interstitial H near the amorphous SiO2/β-Ga2O3(-201) interface, 1.6 Å into the amorphous SiO2 from interface 2, bonded to 1 O at charge +1, bonded to 1 Ga at charge -1, Fermi level at the VBM of β-Ga2O3, against H2 molecules by HISS (remark: one site in one model; the H stays a proton, with its electrons on the stack's own atoms; not checked against measurements) => E_form(q = 0) 2.11 eV
Zr(CH3O) adsorbed on Si-terminated ZrSi2(021) (axes c < a < b) by optB88-vdW//rev-vdW-DF2 (remark: the same calculation in rev-vdW-DF2 missed its lab check) => formation energy (reference phases: Zr(s), CH4(g), H2O(g), H2(g)) -1.42 eV
missing O atom near the interface of amorphous La2O3 with amorphous SiO2, 0.5 Å into the amorphous La2O3 from interface 1, at a site bonded to 2 La + 1 Si, Fermi level at the VBM of amorphous La2O3, against O2 molecules by HSE06 (remark: one site in one model; a nearby site is lower; a lower state of another sort isn't counted; not converged with the cell's size; a lower structure may be missing; not checked against measurements) => E_form(q = +2) 2.13 eV
interstitial H near the interface of nitrided SiO2 on Si(110), 5.1 Å into the amorphous SiO2 from interface 2, bonded to 1 O at charge +1, bonded to 1 Si at charge -1, Fermi level at the VBM of Si, against H2 molecules by HISS (remark: one site in one model; its depth differs with its charge; not checked against measurements) => E_form(q = +1) 0.40 eV, E_form(q = -1) 2.41 eV
Mo_Al defect near the interface between amorphous Al2O3 and the amorphous InGaZnO4 beneath it, 0.6 Å into the amorphous Al2O3 from interface 2, at a site bonded to 4 O, Fermi level at the VBM of amorphous InGaZnO4, against bcc Mo and fcc Al by HSE06 (remark: one site in one model; includes a wider rearrangement of the stack; not converged with the cell's size; an unsure charge correction; a hybrid's energy for a metal is a doubtful reference; not checked against measurements) => E_form(q = +3) -3.49 eV
CH3N(CH)CH2/Pt(111) by optB88-vdW//rev-vdW-DF2 (remark: the same calculation in rev-vdW-DF2 missed its lab check) => formation energy w.r.t. CH4(g) + NH3(g) + H2(g) 2.19 eV
Ni(CH2CCH2) adsorbed on Ni-terminated δ-Ni2Si(100) (axes b < a < c) precovered with 8.6 SiCl per nm², 1.05 nm² cell by rev-vdW-DF2 (remark: this method missed its lab check on clean surfaces; the layer has a lower arrangement that the search missed) => ΔE_f (vs. Ni(s), CH4(g), H2(g)) 5.42 eV
CHOH on ethylbenzene-modified Ru(10-15) (1.8 ethylbenzene molecules nm⁻²), 1.69 nm² cell, PhEt: ethylbenzene by optB88-vdW//rev-vdW-DF2 (remark: the same calculation in rev-vdW-DF2 missed its lab check on clean surfaces) => formation energy w.r.t. CH4(g) + H2O(g) + H2(g) 0.85 eV
near-interface Si vacancy, SiO2 on relaxed (001) Si0.25Ge0.75, 1.0 Å into the Si0.25Ge0.75 from interface 1, at a site bonded to 1 Ge + 1 O + 2 Si, Fermi level at the VBM of Si0.25Ge0.75, against Si by HSE06 (remark: one site in one model; includes a wider rearrangement of the stack; not converged with the cell's size; not checked against measurements) => E_form(q = -2) 3.39 eV
Ni(tmeda)(CH3)Cl adsorbed on Al-terminated Ni2Al3(10-11), tmeda: tetramethylethylenediamine by RPBE//rev-vdW-DF2 (remark: the same calculation in rev-vdW-DF2 missed its lab check; a bond is so stretched that an adsorbate may be little more than its pieces) => ΔE_f (vs. Ni(s), CH4(g), NH3(g), HCl(g), H2(g)) 5.85 eV
adsorption system SiHOC(CH3)(CHC(CH3)(O)) on iridium (100) by rev-vdW-DF2 (remark: this method missed its lab check) => E_f (vs. CH4(g), H2O(g), SiH4(g), H2(g)) 1.14 eV
missing arsenic atom near the interface of In0.5Al0.5As coherently grown on In0.5Ga0.5As(001), 3.7 Å into the In0.5Ga0.5As from interface 1, at a site bonded to 2 Ga + 2 In, Fermi level at the VBM of In0.5Ga0.5As, against grey As by HISS (remark: one site in one model; not checked against measurements) => E_form(q = +3) 2.57 eV, E_form(q = +2) 2.74 eV, E_form(q = +1) 2.33 eV, E_form(q = 0) 3.32 eV, E_form(q = -2) 5.72 eV
CCO adsorbed on Al/Cu-terminated η2-CuAl (001) (b < c < a axis convention) by RPBE//rev-vdW-DF2 (remark: the same calculation in rev-vdW-DF2 missed its lab check) => formation energy w.r.t. CH4(g) + H2O(g) + H2(g) 3.83 eV
adsorbed AlH(CH3) on NiAl(110) (mixed Al/Ni termination, CH3 precoverage 7.5 nm⁻²), 0.94 nm² cell by rev-vdW-DF2 (remark: this method missed its lab check on clean surfaces; the layer rearranges into a lower form than its reference) => ΔE_f vs. Al(s) and CH4(g) -0.27 eV, adsorption energy penalty vs. the clean surface (positive = weaker binding) 0.22 eV
interstitial F in amorphous In-Ga-Zn oxide (In:Ga:Zn = 1:4:1), at a site where it rests at charge -1 as a fluoride ion, with F bonded to Ga at 1.84 Å, Ga at 2.19 Å, Fermi level at the conduction band minimum, against ½F2 by DD-PBE0 (remark: a learned potential made the glass; not checked against measurements; one site in one model; includes a lasting rearrangement of the glass) => E_form, charge state -1 -3.74 eV
MoCpN adsorbed on Mo(110) precovered with 10.7 O per nm², 1.12 nm² cell by r²SCAN+rVV10//rev-vdW-DF2 (remark: the same calculation in rev-vdW-DF2 missed its lab check on clean surfaces; the layer has a lower arrangement that the search missed) => formation energy (reference phases: Mo(s), CH4(g), NH3(g), H2(g)) 4.60 eV
a Ga vacancy near the interface of SiO2 on GaN(1-100), 3.4 Å into the GaN from interface 2, at a site bonded to 4 N, Fermi level at the VBM of GaN, against α-Ga by HSE06 (remark: one site in one model; the defect moves or rebonds away from this site; a hybrid's energy for a metal is a doubtful reference; not checked against measurements) => E_form(q = +3) 5.12 eV, E_form(q = +2) 6.01 eV
Zn_Hf defect near the interface between amorphous HfO2 and the amorphous In3GaZn2O8 beneath it, 0.9 Å into the amorphous HfO2 from interface 2, at a site bonded to 8 O, Fermi level at the VBM of amorphous In3GaZn2O8, against hcp Zn and hcp Hf by HISS (remark: one site in one model; a hybrid's energy for a metal is a doubtful reference; not checked against measurements) => E_form(q = -1) 11.90 eV, E_form(q = -2) 13.79 eV
OH adsorbed on the Rh(211) surface precovered with 5.6 × 10^14 Cl atoms/cm², 1.07 nm² cell by r²SCAN+rVV10//rev-vdW-DF2 (remark: the same calculation in rev-vdW-DF2 missed its lab check on clean surfaces; the slab's lower magnetic state isn't used) => reaction energy of formation from gaseous H2O and gaseous H2 0.00 eV, adsorption energy penalty vs. the clean surface (positive = weaker binding) 0.70 eV
silicon vacancy close to the Si(001)/Al2O3 interface, 1.8 Å into the Si from interface 2, the lower (001) face of Si against Al2O3, at a site bonded to 4 Si, Fermi level at the VBM of Si, against Si by HSE06 (remark: one site in one model; a nearby site is lower; a lower state of another sort isn't counted; includes a wider rearrangement of the stack; the carrier is trapped on other atoms nearby; not checked against measurements) => E_form(q = -1) 2.86 eV, E_form(q = -2) 3.99 eV
atomic O adsorbed on Al-terminated D023-ZrAl3(110) by r²SCAN+rVV10//rev-vdW-DF2 (remark: the same calculation in rev-vdW-DF2 missed its lab check) => reaction energy of formation from gaseous H2O and gaseous H2 -1.91 eV
an O vacancy near the interface of Si4O5N2 on Si(001), 4.8 Å into the amorphous Si4O5N2 from interface 2, at a site bonded to 2 Si, Fermi level at the VBM of Si, against O2 molecules by r2SCAN (remark: one site in one model; the carrier is trapped on other atoms nearby; its rebonding leaves an atom further out short of a bond; not checked against measurements) => E_form(q = +1) 6.63 eV
SiH2I on Ni/Si-terminated NiSi(111) with 5.2 preadsorbed I atoms/nm², 1.16 nm² cell by rev-vdW-DF2 (remark: this method missed its lab check on clean surfaces; an adsorbed state may be short-lived) => formation energy w.r.t. SiH4(g) + HI(g) + H2(g) -0.80 eV, adsorption energy penalty vs. the clean surface (positive = weaker binding) 1.03 eV
CH3CH2CH adsorbed on Al/Cu-terminated θ-CuAl2(101) by r²SCAN+rVV10//rev-vdW-DF2 (remark: the same calculation in rev-vdW-DF2 missed its lab check) => reaction energy of formation from gaseous CH4 and gaseous H2 2.46 eV
CH3NHCH/CoSi2(110) with mixed Co/Si termination by r²SCAN+rVV10//rev-vdW-DF2 (remark: the same calculation in rev-vdW-DF2 missed its lab check) => formation energy w.r.t. CH4(g) + NH3(g) + H2(g) 1.56 eV
oxygen interstitial (O_i) in amorphous Ga2O3, at a site where it rests at charge 0 as a peroxide ion, with O bonded to Ga at 1.93 Å, Ga at 1.95 Å, and O bonded to Ga at 1.93 Å, Fermi level at the conduction band minimum, against ½O2 by r2SCAN (remark: a learned potential made the glass; not checked against measurements, and a related check on crystals missed; a single hole may be bound too weakly; one site in one model; includes a lasting rearrangement of the glass) => E_form, charge state -1 -0.24 eV
N on O's site near the interface of amorphous HfO2 on amorphous InGaZn4O7, 4.0 Å into the amorphous InGaZn4O7 from interface 2, at a site bonded to 1 Ga + 2 Zn, Fermi level at the VBM of amorphous InGaZn4O7, against N2 molecules and O2 molecules by r2SCAN (remark: one site in one model; not checked against measurements) => E_form(q = +3) 2.21 eV, E_form(q = +1) 3.71 eV, E_form(q = 0) 4.47 eV
Ga_As near the Al2O3/cation-terminated In0.5Ga0.5As(001) interface, 2.6 Å into the In0.5Ga0.5As from interface 1, the upper cation-terminated (001) face of In0.5Ga0.5As against Al2O3, at a site bonded to 2 Ga + 2 In, Fermi level at the VBM of In0.5Ga0.5As, against α-Ga and grey As by r2SCAN (remark: one site in one model; includes a wider rearrangement of the stack; not converged with the cell's size; not checked against measurements) => E_form(q = 0) 1.28 eV
NH2/RuAl(110) with mixed Al/Ru termination by rev-vdW-DF2 (remark: this method missed its lab check) => reaction energy of formation from gaseous NH3 and gaseous H2 -0.64 eV
SiHI2 on silicon-terminated tetragonal MoSi2(112) with a pre-existing (CH3)3CN coverage of 2.4 per nm², 1.65 nm² cell by rev-vdW-DF2 (remark: this method missed its lab check on clean surfaces) => formation energy w.r.t. HI(g) + SiH4(g) + H2(g) -2.16 eV
oxygen vacancy in amorphous indium–tungsten oxide (In:W atomic ratio 14:1), mean over sites, Fermi level at the conduction band minimum, against ½O2 by HSE06 (remark: a learned potential made the glass; not checked against measurements; single trapped electrons weren't searched, and may be lower in hybrids; some of its traps are shallow in r2SCAN, and may ionise in a larger cell; at some sites another trap is over 1 eV lower) => E_form, charge state 0 3.37 eV
interstitial O near the interface of orthorhombic Hf0.5Zr0.5O2(100) on amorphous SiO2, 4.4 Å into the amorphous SiO2 from interface 1, bonded to 2 Si at charge 0, bonded to 2 Si at charge -2, Fermi level at the VBM of orthorhombic Hf0.5Zr0.5O2, against O2 molecules by r2SCAN (remark: one site in one model; the defect moves or rebonds away from this site; not checked against measurements) => E_form(q = 0) 1.04 eV, E_form(q = -1) 3.12 eV